We ran r2SCAN+rVV10 on an isolated slab with 7 metal-atom layers built from bulk ferroelectric Pca21 ZrO2 in the (001) orientation (polar axis c, bare, faces named by its polarization as cut) (remark: not checked against measurements; the film left that phase as it relaxed, and what it became depends on the search) and found that its surface excess stress per side of the slab, parallel to the 5.06 Å cell axis (negative if compressive) is 0.54 N/m, its surface excess stress per side of the slab, at right angles to the 5.06 Å cell axis (negative if compressive) is 4.61 N/m and its unsigned excess shear stress τ per film face along the cell's 5.06 Å side is 0.03 N/m.